Calculated properties

Compound & Symmetry & Functional & Result \\
\hline
WMoTiSi3 & Amm2 & TPSS & DOS near EF (about ±0.2 eV) 0.158 states/eV per atom \\
HfZrSe2Te2 & Pm, no. 6 & DFT (LDA) & V/N 26 A^3/atom \\